When Sr3SiO5 in I4/mcm is calculated with r2SCAN meta-GGA, the total magnetic moment per atom is 0.00 μ_B/atom.